Simulation summary

When barium sulfide (BaS2) (C2/c, No. 15) is calculated with PBE, the G_Hill is 14.27 GPa, the VRH-averaged elastic modulus E is 37.81 GPa, the Poisson's ratio (Voigt–Reuss–Hill average) is 0.325, the longitudinal sound speed in the polycrystalline material is 3.861 km/s, the polycrystalline transverse sound velocity is 1.966 km/s and the ΘD (elastic) is 210.6 K.